DFT results

Crystal & Space group & Case & Functional & Remark & Result \\
\hline
tetragonal SrRhSn & P4/nmm & (100)-oriented surface, film 13.4 angstroms in thickness & HSE06 hybrid DFT & - & calculated bandgap energy 0.00 eV \\
rhombohedral Co2MoSi3 & R3m & (11-20)-oriented surface, film 5.7 angstroms in thickness & HSEsol & - & calculated lowest direct band-gap energy E_dir 0.276 eV \\
orthorhombic Rb2Co2NiS4 & Fmmm & (110)-oriented surface, film 7.3 angstroms in thickness & r2SCAN meta-GGA & doubtful: the gap is so narrow that the bands may be crossed or inverted & calculated bandgap energy 0.06 eV \\
A15 V3Au & - & substitutional Lu on the Au site (Lu_Au), 25% Lu doping & r2SCAN meta-GGA & - & lattice parameter a 4.882 angstrom; ⟨d_NN⟩ (dopant site, 12-fold coordination) 2.774 angstrom; change in average atomic volume 2.651 % \\